When monoclinic LiAgSiS3 (Cc) is calculated with r2SCAN+rVV10, the bulk elastic modulus is 50 GPa.